DFT results

monoclinic Ga2InSbTe6 (space group Cm)
functional: LDA
enthalpy of formation: -0.18 eV/atom